- bare Mo(110), chlorotrimethylsilane adsorbed, 1.12 nm² cell: optB88-vdW//r2SCAN+rVV10 (remark: not checked against measurements) energy of molecular adsorption, with negative values meaning bound -0.76 eV
- clean W(110) surface, (dimethylamino)dimethyl(octyl)silane adsorbed, lateral cell area: 1.48 nm²: RPBE//r2SCAN+rVV10 (remark: not checked against measurements; crowded by its periodic images) energy of molecular adsorption, with negative values meaning bound 0.93 eV
- amorphous SiO2 with 4.1 OH per nm², MoCl5 adsorbed on a full inhibitor layer of butanoic acid (bound by nPrCOOH + OH* → C4H7O2* + H2O; 3.4 per nm²), 1.45 nm² cell: HSE06-D3(BJ)//r2SCAN+rVV10 (remark: not checked against measurements; one patch of a glass that a learned potential made; the slab has a lower form) energy of molecular adsorption, with negative values meaning bound -1.32 eV
- bare Cu(111), bis(ethylcyclopentadienyl)ruthenium adsorbed on a full inhibitor layer of 1-octanethiol (bound by OctSH → C8H17S* + ½ H2; 6.1 per nm²), 1.48 nm² cell: optB88-vdW//r2SCAN+rVV10 (remark: not checked against measurements) energy of molecular adsorption, with negative values meaning bound -0.66 eV
- amorphous TiO₂ surface with an OH density of 4.1 nm⁻², (cyclopentadienyl)trimethoxohafnium adsorbed, lateral cell area: 1.46 nm²: HSE06-D3(BJ)//r2SCAN+rVV10 (remark: not checked against measurements; one patch of a glass that a learned potential made) energy of molecular adsorption, with negative values meaning bound -2.25 eV
- clean TiN(100), tricarbonyl(1,3-cyclohexadiene)ruthenium adsorbed on a full inhibitor layer of pyridine (bound by pyridine → C5H4N* + ½ H2; 4.5 per nm²), less one molecule per cell,, lateral cell area: 1.78 nm²: optB88-vdW//r2SCAN+rVV10 (remark: not checked against measurements) energy of molecular adsorption, with negative values meaning bound -0.67 eV
- amorphous Ta2O5 with 4.7 OH per nm², MoO2Cl2 adsorbed on a full inhibitor layer of (dimethylamino)trimethylsilane (bound by SiMe3(NMe2) + H* → SiC3H9* + C2H7N; 3.9 per nm²), less one molecule per cell,, 1.27 nm² cell: rev-vdW-DF2//r2SCAN+rVV10 (remark: not checked against measurements; one patch of a glass that a learned potential made; the slab has a lower form) energy of molecular adsorption, with negative values meaning bound -0.61 eV
- amorphous HfO₂ surface with an OH density of 6.7 nm⁻², benzenethiol adsorbed, lateral cell area: 1.19 nm²: optB88-vdW//r2SCAN+rVV10 (remark: not checked against measurements; one patch of a glass that a learned potential made) energy of molecular adsorption, with negative values meaning bound -1.11 eV
- Si(100)(2×1) saturated with one OH/H pair per dimer (all OH on one side of the row), MoO2Cl2 adsorbed, lateral cell area: 1.18 nm²: optB88-vdW//r2SCAN+rVV10 (remark: not checked against measurements) energy of molecular adsorption, with negative values meaning bound -0.98 eV
- amorphous Al₂O₃ surface with an OH density of 7.2 nm⁻², (2,4-dimethylpentadienyl)(ethylcyclopentadienyl)ruthenium adsorbed, lateral cell area: 1.11 nm²: ωB97M-V//r2SCAN+rVV10 (remark: not checked against measurements; one patch of a glass that a learned potential made; the slab has a lower form) energy of molecular adsorption, with negative values meaning bound -1.34 eV
- amorphous Si₃N₄ surface with 4.3 NH₂ nm⁻² and 4.3 NH nm⁻², Mo(CO)6 adsorbed on a full inhibitor layer of trichloro(propyl)silane (bound by Si(nPr)Cl3 + H* → SiC3H7Cl2* + HCl; 2.6 per nm²), less one molecule per cell,, lateral cell area: 1.16 nm²: ωB97M-V//r2SCAN+rVV10 (remark: not checked against measurements; one patch of a glass that a learned potential made; the slab has a lower form) energy of molecular adsorption, with negative values meaning bound -0.57 eV
- clean Ru(0001) surface, HfCl4 adsorbed on a full inhibitor layer of 3-hexyne (bound by hexyne → C6H9* + ½ H2; 3.2 per nm²), less one molecule per cell,, lateral cell area: 1.57 nm²: optB88-vdW//r2SCAN+rVV10 (remark: not checked against measurements; it binds more strongly between the inhibitors) energy of molecular adsorption, with negative values meaning bound -0.52 eV
- amorphous MoO₃, OH coverage 4.1 nm⁻² (native MoOx model), HfCl4 adsorbed on a full inhibitor layer of butylphosphonic acid (bound by BuPO3H2 + OH* → PC4H10O3* + H2O; 3.4 per nm²), less one molecule per cell,, lateral cell area: 1.46 nm²: HSE06-D3(BJ)//r2SCAN+rVV10 (remark: not checked against measurements; includes a rearrangement of the surface; one patch of a glass that a learned potential made; the reference layer relaxed to a lower form) energy of molecular adsorption, with negative values meaning bound -1.19 eV
- hydroxylated m-ZrO₂(-111) slab carrying 4.5 bridging OH per nm², dicarbonyl(cyclopentadienyl)(ethyl)ruthenium adsorbed, lateral cell area: 1.33 nm²: HSE06-D3(BJ)//r2SCAN+rVV10 (remark: not checked against measurements) energy of molecular adsorption, with negative values meaning bound -1.05 eV
- pristine C54-TiSi₂(001), H2 adsorbed, lateral cell area: 1.57 nm²: RPBE//r2SCAN+rVV10 (remark: not checked against measurements; the slab has a lower form) energy of molecular adsorption, with negative values meaning bound -0.17 eV
- wurtzite CoO(0001) with 5.7 bridging OH per nm² (a model of cobalt's native oxide), HfCl4 adsorbed on a full inhibitor layer of acetic acid (bound by AcOH + OH* → C2H3O2* + H2O; 5.7 per nm²), less one molecule per cell,, 1.40 nm² cell: rev-vdW-DF2//r2SCAN+rVV10 (remark: not checked against measurements; includes a rearrangement of the surface; this method nearly closes the oxide's gap) energy of molecular adsorption, with negative values meaning bound -1.77 eV